Computed values

Q: What does r2SCAN meta-GGA give for magnesium at the zinc position in Sr3ZnN (space group R-3m) (site fraction 1/7)?
A: The lattice constant a is 7.426 Å, the lattice constant c is 9.106 Å, the mean distance from the doped site to its 12 nearest neighbours is 3.758 Å and the change in volume per atom is 1.022 %.

Q: What does r2SCAN meta-GGA give for CeCr2CSi2 (space group P4/mmm)?
A: The density of states within about 0.4 eV of the Fermi level is 1.133 states/eV per atom.

Q: What does GGA-PBEsol give for NaLiMnIBr3 (space group P1) (remark: doubtful: the cell and its end members may not have kept one structure)?
A: The energy of mixing from NaLiMnI4 and NaLiMnBr4 in the I-4 structure is -1.109 meV/atom.

Task: estimate the PET-OMat-S (machine-learned potential) result for a Ta3NbC2N2(11-20) slab (space group P-6m2) (7.4 Å thin film).
Answer: surface energy 2.53 J/m2

Task: estimate the GGA-PBEsol result for a BaAu2Ga2(1 0 0) slab (space group I4/mmm) (4.5 Å thin film).
Answer: work function 3.66 eV

Task: estimate the r2SCAN meta-GGA result for a ScHfIr2(1 1 0) slab (space group P4/mmm) (6.6 Å thin film).
Answer: calculated band gap 0.00 eV

Task: estimate the GGA-PBEsol result for the neutral magnesium vacancy (14-fold site) in Mg4Ag3Ge (space group R-3m) (periodic cell with 32 atoms).
Answer: density of states within about 0.4 eV of the Fermi level 0.288 states/eV per atom

Task: estimate the GGA-PBEsol result for a neutral Pb vacancy in Pb2AuI7 (space group P-1) (30-atom cell, from the pure elements).
Answer: defect formation energy 2.92 eV

Q: What does r²SCAN+D3(BJ)-ATM give for BaZrNb2O8 (space group P-3m1)?
A: The energy of formation is -3.16 eV/atom.

Q: What does GAM give for platinum at the copper position in AuCuSi (space group F-43m) (site fraction 1/8)?
A: The density of states within about 0.4 eV of the Fermi level is 0.382 states/eV per atom.

Q: What does SevenNet-0 (machine-learned potential) give for an YNi4ZnSn2(11-20) slab (space group R-3m) (6.3 Å thin film)?
A: The surface energy is 1.06 J/m2.

Task: estimate the r²SCAN+SOC result for a ScAu2AgGa2(11-20) slab (space group P-3m1) (4.4 Å thin film) (remark: doubtful: it includes the strain energy of another functional's geometry).
Answer: surface energy 1.05 J/m2

Task: estimate the GGA-PBEsol result for a BaRuV2O8(10-10) slab (space group P-3m1) (4.8 Å thin film).
Answer: calculated band gap 0.00 eV

Q: What does BEEF-vdW give for Ta2AuAl (space group P4/mmm) (remark: without LO-TO splitting)?
A: The top optical phonon is 349 cm-1.

Task: estimate the HSE12s result for La6Ge2AsTe3 (space group P-1).
Answer: density of states within about 0.4 eV of the Fermi level 0.221 states/eV per atom

Task: estimate the HSE12 result for an AlCu(0 1 0) slab (space group P2_1/m) (10.0 Å thin film).
Answer: work function 4.70 eV

Task: estimate the r2SCAN meta-GGA result for Ta8CaPd7 (space group Cm) (closely spaced dopants) (remark: doubtful: the average over energy may be far from the value at the Fermi level itself, and can even change the other way).
Answer: density of states within about 0.4 eV of the Fermi level 0.699 states/eV per atom

Q: What does PET-OMat-S (machine-learned potential) give for a MgIrRhAl(1 1 0) slab (space group F-43m) (10.7 Å thin film)?
A: The surface energy is 1.82 J/m2.

Task: estimate the r2SCAN meta-GGA result for the neutral arsenic vacancy in BaCuAs (space group P6_3/mmc) (24-atom cell, chemical potentials of the pure elements).
Answer: defect formation energy 3.81 eV

Q: What does r²SCAN+D3(BJ)-ATM give for the neutral lanthanum vacancy in LaInO3 (space group P2_1/m) (periodic cell with 30 atoms)?
A: The calculated widest gap near the Fermi level is 2.045 eV and the calculated gap between filled and empty levels is 0.514 eV.

Task: estimate the SevenNet-l3i5 (machine-learned potential) result for Mg2Ge2P3Sb (space group C2).
Answer: energy of formation -0.23 eV/atom

Task: estimate the MACE-MPA-0+D3(BJ) (machine-learned potential) result for the neutral aluminum vacancy (site 2 of 8) in Al8N7P (space group Cm) (32-atom cell, chemical potentials of the pure elements).
Answer: defect formation energy 4.39 eV

Task: estimate the SevenNet-l3i5 (machine-learned potential) result for NbCo2Ni (space group R-3m).
Answer: bulk modulus 208 GPa

Q: What does GGA-PBEsol give for the (100) surface of PrFeSi (space group P4/nmm) (4.0 Å film) (remark: doubtful)?
A: The mean distance to the nearest neighbour is 2.159 Å, the distance between the film's outermost nuclei is 2.122 Å and the shortest distance between two atoms is 2.107 Å.

Q: What does r²SCAN+rVV10 give for copper at the sulfur position in SO3 (space group P2_1/c) (site fraction 1/8)?
A: The lattice constant a is 5.857 Å, the lattice constant b is 4.151 Å, the lattice constant c is 8.985 Å, the mean distance from the doped site to its 2 nearest neighbours is 1.707 Å and the change in volume per atom is 0.373 %.

Task: estimate the GGA-PBEsol result for the neutral germanium vacancy in Cr4InGeC2 (space group P-6m2) (32-atom cell, chemical potentials of the pure elements).
Answer: defect formation energy 1.51 eV

Task: estimate the GGA-PBEsol result for Nb4Ir5Zn (space group P4/mmm).
Answer: elastic constant C33 381.7 GPa, elastic constant C44 144.2 GPa, Poisson's ratio (Hill average) 0.319, longitudinal speed of sound in a polycrystal 5.209 km/s, transverse speed of sound in a polycrystal 2.687 km/s and elastic Debye temperature 361.9 K

Q: What does optPBE-vdW give for hafnium at the zirconium position in LaZrSi (space group P4/nmm) (site fraction 1/8) (remark: doubtful: it includes the strain energy of another functional's geometry)?
A: The substitution energy is 0.15 eV.

Q: What does HSE06 hybrid DFT give for Ni2AuSn2 (space group P3m1)?
A: The density of states within about 0.2 eV of the Fermi level is 0.287 states/eV per atom.

Q: What does r²SCAN+SOC give for neutral copper on the zinc site (site 1 of 2) in AgCuZn2 (space group I-4m2) (36-atom cell, chemical potentials of the pure elements)?
A: The defect formation energy is 0.21 eV.

Task: estimate the r2SCAN meta-GGA result for cobalt at the bismuth position in rhombohedral Ba2BiTaO6 (site fraction 1/4) (remark: doubtful).
Answer: substitution energy 0.89 eV

Q: What does GGA-PBEsol give for an Ag2Al(0 1 0) slab (space group P2_1/m) (6.0 Å thin film)?
A: The work function is 4.21 eV.